Calculated properties

compound & space group & system & theory & remark & formation energy [eV] \\
\hline
Ba3Sr3GaBiO2 & P-4m2 & neutral Sr vacancy (12-fold site), 30-atom cell, from the pure elements & PET-OMat-S (machine-learned potential) & - & 0.22 \\
TaSiC2 & R3m & neutral C-on-Si antisite, 28-atom cell, from the pure elements & r2SCAN & - & 4.74 \\
Mg2ZnO3 & P-3m1 & neutral H interstitial, under +3% of biaxial strain in the (0001) plane ({111} on the underlying cubic axes), 24-atom cell, from the pure elements & LDA & doubtful: it includes the strain energy of another functional's geometry & 2.15 \\
trigonal GeSi₇ & P3m1 & neutral Si self-interstitial (Siᵢ), 32-atom cell, Si-rich & rVV10 & doubtful: it includes the strain energy of another functional's geometry & 3.59 \\
anatase HfO₂ & - & neutral Hf vacancy defect (Vac_Hf), 30-atom cell, O-rich & PBE & doubtful & 6.98 \\
trigonal Te & P3₂21 & neutral C interstitial defect (Cᵢ), 27-atom cell, from the pure elements & PET-OMAD-S+D3(BJ) (machine-learned potential) & doubtful & 3.67 \\
Cd2Zn3S5 & Cm & neutral Zn vacancy (site 1 of 3), 30-atom cell, from the pure elements & MACE-MPA-0 (machine-learned potential) & - & 3.54 \\
rhombohedral SSeZn₂ & R3m & neutral Zn vacancy defect (Vac_Zn) (next to 3 S and 1 Se), 28-atom cell, from the pure elements & PBEsol & - & 3.58 \\
orthorhombic GeO₈SiSn₂ & Cmm2 & neutral O vacancy defect (Vac_O) (site 4 of 4), 24-atom cell, from the pure elements & SevenNet-0 (machine-learned potential) & - & 3.82 \\
monoclinic lutetium gallium oxide (LuGaO₃) & C2/m & neutral O vacancy defect (Vac_O) (site 2 of 3), 30-atom cell, from the pure elements & PBE & doubtful: it includes the strain energy of another functional's geometry & 4.74 \\
TiCoGe2Si2 & R3m & neutral Si vacancy (10-fold site), 24-atom cell, from the pure elements & PET-OMat-S (machine-learned potential) & - & 1.73 \\
monoclinic titanium tungsten tantalum carbide (TiWTaC₃) & Pm & neutral Ti vacancy defect (Vac_Ti) (site 1 of 2), 24-atom cell, from the pure elements & PBEsol & doubtful: it includes the strain energy of another functional's geometry & 5.47 \\